{"formula": "Y2V2O7", "sg": "P-1", "xc": "r²SCAN+U", "electron mass 12° off the a-axis [m0]": 4.5, "electron effective mass at 6° from [01−1] [m0]": 9.7, "electron effective mass at 14° from [1−1−1] [m0]": 13}
{"formula": "K2Na2ThO4", "sg": "C2/m", "xc": "r2SCAN", "electron eff. mass (12° off the (100) normal) [m0]": 0.59, "electron effective mass along the b axis [m0]": 0.71, "effective mass of electrons at an angle of 12° to the crystallographic c axis [m0]": 0.73}
{"formula": "SrZn2O3", "sg": "Immm", "xc": "r2SCAN", "effective mass of electrons along the crystallographic c axis [m0]": 0.29, "electron effective mass along the a axis [m0]": 0.31, "electron effective mass along the b axis [m0]": 0.34}
{"formula": "Sr2GaIrO6", "sg": "P21/c", "xc": "r2SCAN", "conduction-band effective mass at 9° from the normal to the (001) plane [m0]": 2.1, "electron mass 9° off the a-axis [m0]": 2.8, "electron effective mass along the b axis [m0]": 3.1}
{"formula": "K2Zn3Cl8", "sg": "C2/m", "xc": "r²SCAN+rVV10", "electron mass 4° off the a-axis [m0]": 0.45, "electron effective mass along the b axis [m0]": 0.47, "conduction-band effective mass at 4° from the normal to the (001) plane [m0]": 0.52}
{"formula": "Ba3Lu2O5F2", "sg": "I4/mmm", "xc": "r2SCAN", "mn* parallel to the (001) plane [m0]": 0.52, "effective mass of electrons along the crystallographic c axis [m0]": 0.64}
{"formula": "RbTiVS4", "sg": "Cm", "xc": "r2SCAN", "effective mass of electrons along the crystallographic c axis [m0]": 0.50, "electron effective mass along the b axis [m0]": 1.2, "me* (⊥ bc) [m0]": 26}
{"formula": "Cu2CdSiSe4", "sg": "Pmn21", "xc": "r2SCAN", "effective mass of electrons along the crystallographic c axis [m0]": 0.12, "electron effective mass along the a axis [m0]": 0.13, "electron effective mass along the b axis [m0]": 0.14}
{"formula": "Cs3RbMg2Pb2", "sg": "Pm", "xc": "r2SCAN", "electron effective mass along the b axis [m0]": 0.14, "electron effective mass along the a axis [m0]": 0.16, "me* (⊥ ab) [m0]": 0.19}
{"formula": "RbPuBr6", "sg": "C2/m", "xc": "r²SCAN+rVV10", "electron effective mass along the a axis [m0]": 2.4, "electron effective mass along the b axis [m0]": 4.7}
{"formula": "wurtzite CdSe", "sg": "P63mc", "xc": "r²SCAN+rVV10", "mn* parallel to the (001) plane [m0]": 0.11, "effective mass of electrons along the crystallographic c axis [m0]": 0.10, "experiment": "electron mass = 0.13 m_e (in the basal plane, polaron mass, B parallel to c, cyclotron resonance), electron mass = 0.13 m_e (wurtzite, along c)"}
{"formula": "NaSbF4", "sg": "P21/c", "xc": "r²SCAN+rVV10", "electron eff. mass (2° off the (100) normal) [m0]": 3.6, "electron effective mass perpendicular to that direction [m0]": 0.99}
{"formula": "Ce2Fe2O5S2", "sg": "I4/mmm", "xc": "r2SCAN", "mn* parallel to the (001) plane [m0]": 2.7}
{"formula": "BaBePH", "sg": "P3m1", "xc": "r2SCAN", "mn* parallel to the (001) plane [m0]": 0.68, "effective mass of electrons along the crystallographic c axis [m0]": 0.87}
{"formula": "KCeUS4", "sg": "Imma", "xc": "r²SCAN+rVV10", "effective mass of electrons along the crystallographic c axis [m0]": 4.0, "electron effective mass along the a axis [m0]": 4.3, "electron effective mass along the b axis [m0]": 4.7}
{"formula": "Ag6MgS4", "sg": "P42/nmc", "xc": "r2SCAN", "mn* parallel to the (001) plane [m0]": 0.28, "effective mass of electrons along the crystallographic c axis [m0]": 0.27}